Calculated properties

Be on B's site next to C on B's site in h-BN (P63/mmc) (at the measured lattice, charge -1, spin 1/2, about Cs symmetry, nucleus: B with 3 N at 1.44 to 1.45 Å, 2.47 Å from the atom with the most spin) was studied in PBEsol on HSE06 geometries, where its ¹¹B Fermi contact term A_iso equals 2.34 MHz, its axial part b of the boron-11 hyperfine tensor (where A∥ = a + 2b) equals 2.77 MHz, its nuclear quadrupole coupling constant of ¹¹B equals 3.13 MHz and its spin-up minus spin-down electron count in the atom's Voronoi cell equals 0.042 electrons.